According to PBE0-D3(BJ), gaseous Ru(acnac)2 (acnac: 4-methylamino-3-penten-2-onato) has a r(Ru-N) between the central atom and the ligand of 2.065 Å, a r(Ru-O) between the central atom and the ligand of 2.003 Å, an IAO atomic charge at the Ru center of 0.91 e and a net atomic charge of the central ruthenium atom by Bader partitioning of 1.18 e.
At the HISS + one-dimensional multiphonon theory with HSE06 coupling level, a boron interstitial defect in monoclinic HfO2 (P2_1/c, No. 14) (N↑ − N↓ equivalent to 1 μB at q = +2 and 0 μB at q = +1, higher-lying local minimum at q = +1) (remark: one charge is never the lowest (negative U); other routes probably dominate; near or past the s-wave limit, so it only shows fast capture; such values missed their lab check badly, and real capture can be far faster) shows an electron capture cross-section σ_n at room temperature via direct multiphonon emission, defect charge q = +2 before capture of 9.3e-15 cm².
According to B2GP-PLYP-D3(BJ)//ωB97X-D3(BJ), gaseous MoF2Cl4 (name: tetrachlorodifluoromolybdenum) (remark: not checked against measurements) has an adiabatic IP of 10.32 eV, a vertical EA of 4.34 eV, an EA_ad of 4.62 eV and a negative-ion vertical detachment energy of 4.67 eV.
According to binary-encounter-Bethe (BEB) theory on Hartree-Fock orbitals with an ωB97M-V threshold, gaseous SiMe2Cl (name: chlorodimethylsilicon) (remark: not checked against measurements) has a maximum total electron-impact ionization cross section of 12.2 Å² and an electron energy at the peak of the ionisation cross section of 68 eV.
According to transition-state theory on rev-vdW-DF2//r2SCAN+rVV10, the reaction Ru(dmbd)(CO)3 → Ru(dmbd)(CO)2* + CO* (dissociative adsorption; dmbd = 2,3-dimethylbutadiene) on (2×2)-O/Ru(0001) with 1/4 ML of O at hcp sites (slab model with a 1.01 nm² lateral cell) (remark: r2SCAN+rVV10 missed its lab check on barriers) has a log10 k (s⁻¹) for barrier crossing from the adsorbed state, 100 °C of 5.0, a log10 k (s⁻¹) for barrier crossing from the adsorbed state, 200 °C of 6.9, a log10 k (s⁻¹) for barrier crossing from the adsorbed state, 300 °C of 8.1 and a log10 k (s⁻¹) for barrier crossing from the adsorbed state, 400 °C of 8.9.
At the ωB97M-V//r2SCAN+rVV10 level, the reaction O-H* + (O)2Al(OiPr)* → (O)3Al* + iPrOH (later ligand exchange; following O-H* + AlMe2(OiPr) → O-AlMe(OiPr)* + CH4 and then O-H* + O-AlMe(OiPr)* → (O)2Al(OiPr)* + CH4; the grafted Al is bonded to two O, one OH and one Si of the surface) on amorphous SiO2 surface with an OH density of 4.1 nm⁻² (slab model with a 1.45 nm² lateral cell) (remark: not checked against measurements; one patch of a glass that a learned potential made) shows an overall reaction energy, products separated of 2.44 eV, a reaction energy to separated products at the most favourable site found of 2.40 eV, a reaction energy ΔE before by-product desorption, products adsorbed of 0.17 eV and a desorption energy of the gaseous product of 2.27 eV.
At the transition-state theory on r2SCAN+rVV10 level, MoCl5 adsorbed on a full inhibitor layer of thiophene (bound by thiophene → C4H4S*; 2.6 per nm²) on clean Mo(110) surface (10 Pa gas pressure, 1.54 nm² cell) (remark: not checked against measurements; with estimated vibrations) shows a log10 of the equilibrium fractional coverage of the molecular (non-dissociated) precursor state at 400 °C, ignoring its reactions of 0.0.
According to hybrid DFT (HSE06), zirconium at the aluminum position in monoclinic Al3YN4 (Cm, No. 8) (alloy with ordered site occupancy, 2a crystallographic site with 4 adjacent nitrogen atoms, 1.95 Å away on average) (remark: less sure for a partly filled d or f shell; the host's gap may be too narrow; this method missed its lab check) has a charge-state transition level (+/0) referenced to the VBM of 3.55 eV and a charge-state transition level (+/0) under the CBM of 0.19 eV.
At the r2SCAN on r2SCAN+rVV10 geometries level, a surface O atom (bonded to H and Ga, and to Hf of the adsorbate; 0.9 Å below the adsorbate-free surface's top heavy atom) beside intact adsorbed Hf(NMe2)4 on OH-terminated amorphous InGaZnO4 (6.9 OH nm⁻²) (θ = 0.86 nm⁻²) (remark: one small patch, and a learned potential made the glass; the surface is metastable, as it has a lower form) shows a ground-state QTAIM charge of O of -1.34 e and a q_Bader(O) with the core hole (hole charge included) of -0.83 e.
At the r2SCAN-D4//PBE0-D3(BJ) level, the gas-phase reaction PtI2 → PtI + I (remark: not checked against measurements; spin-orbit coupling is treated only roughly; the program warned about an electronic state) shows a reaction enthalpy Δ_rH at T = 298 K of 271.3 kJ/mol.
At the r2SCAN+rVV10 level, t-phase (P42/nmc) ZrO2 with an uncompensated O-vacancy concentration of 4.69% of O sites (Zr32O61 periodic cell, no epitaxial constraint, relaxed lattice) shows a mass density ρ of 6.060 g/cm^3 and an effective polar phonon frequency of 218 cm-1.
At the RPBE on rescaled PBEsol geometries level, a free-standing 0.4 nm thick (111) film of Co (Fm-3m) (2 atomic layers) (remark: not checked against measurements) shows an energy ΔE above the bulk crystalline phase (T = 0 K) of 0.612 eV atom⁻¹ and an energy relative to bulk, normalised to the nominal surface area (T = 0 K) of 1.80 J m-2.